Calculated properties

patronite S₄V by Boltzmann equation in r²SCAN+rVV10 (remark: without scattering by spins) => κph anisotropy ratio (max/min, 300 K, r2SCAN-BTE) 17.44, r2SCAN BTE phonon thermal conductivity κph in the direction of poorest heat conduction at 300 K 1.04 W m-1 K-1, isotropic average of the lattice thermal conductivity tensor at 300 K (Boltzmann transport, r2SCAN meta-GGA) 6.75 W m-1 K-1, direction-averaged lattice thermal conductivity κL for 20 nm grains at 300 K from dispersion-corrected r2SCAN 2.72 W m-1 K-1